First-principles data

Compound	System	Functional	Remark	Result
clean (110) facet of Mo	reaction Ru(C6H6)(chd) → Ru(C6H6)* + chd* (Ru(C6H6)(chd) = (benzene)(1,3-cyclohexadiene)ruthenium), 1.12 nm² cell, gas at 10 Pa	transition-state theory on rev-vdW-DF2//r2SCAN+rVV10	this method missed its lab check on sticking probabilities; crowded by its periodic images; from a constrained structure, not a true saddle; the adsorbed molecule has a nearly broken bond; the product can fall back, so it assumes a further step that takes 1 s; with estimated vibrations	log10 of the net rate per site in s⁻¹ at 150 °C, for this reaction in the absence of competing ones 0.0; log10 of the net rate per site in s⁻¹ at 250 °C, for this reaction in the absence of competing ones 0.3; log10 of the net rate per site in s⁻¹ at 350 °C, for this reaction in the absence of competing ones 0.5; log10 of the net rate per site in s⁻¹ at 450 °C, for this reaction in the absence of competing ones 0.6
Cu2O(100) with 5.6 bridging OH per nm² (a model of copper's native oxide)	reaction [C6H6N]* + MoCl5 → Cl* + [C6H6N]MoCl4 at a full inhibitor layer of aniline (bound by aniline + OH* → C6H6N* + H2O; 4.2 per nm²), 1.43 nm² cell, gas at 10 Pa	transition-state theory on HSE06-D3(BJ)//r2SCAN+rVV10	not checked against measurements; a surface atom is drawn up, over an unknown barrier; from a constrained structure, not a true saddle; in the adsorbed product the ligand only bridges to the surface; its electronic state is in doubt; other bonds change too; the adsorbed precursor is ionized, so this holds only at about one per cell; with estimated vibrations	log10 of the net rate per site in s⁻¹ at 250 °C, for this reaction in the absence of competing ones -14.2; log10 of the net rate per site in s⁻¹ at 400 °C, for this reaction in the absence of competing ones -11.0; log10 of the net rate per site in s⁻¹ at 550 °C, for this reaction in the absence of competing ones -9.0
amorphous SiO2 with 4.1 OH/nm²	reaction O-H* + Si(OH)(OtBu)3 → O-Si(OtBu)3* + H2O (Si(OH)(OtBu)3 = tris(tert-butoxy)(hydroxy)silane), 1.45 nm² cell, gas at 10 Pa	transition-state theory on optB88-vdW//r2SCAN+rVV10	r2SCAN+rVV10 missed its lab check on sticking probabilities; one patch of a glass that a learned potential made; the slab has a lower form; with estimated vibrations	log10 of the net rate per site in s⁻¹ at 150 °C, for this reaction in the absence of competing ones -7.5; log10 of the net rate per site in s⁻¹ at 250 °C, for this reaction in the absence of competing ones -3.7; log10 of the net rate per site in s⁻¹ at 350 °C, for this reaction in the absence of competing ones -2.4; log10 of the net rate per site in s⁻¹ at 450 °C, for this reaction in the absence of competing ones -2.5
Si(100)-(2×1):H with one H per dimer atom	reaction Ge2H6 → GeH2(GeH3)* + H* (opening one of the surface's Si-Si bonds), 1.18 nm² cell, gas at 10 Pa	transition-state theory on optB88-vdW//r2SCAN+rVV10	r2SCAN+rVV10 missed its lab check on sticking probabilities	log10 of the net rate per site in s⁻¹ at 150 °C, for this reaction in the absence of competing ones -19.3; log10 of the net rate per site in s⁻¹ at 250 °C, for this reaction in the absence of competing ones -15.4; log10 of the net rate per site in s⁻¹ at 350 °C, for this reaction in the absence of competing ones -12.8; log10 of the net rate per site in s⁻¹ at 450 °C, for this reaction in the absence of competing ones -10.8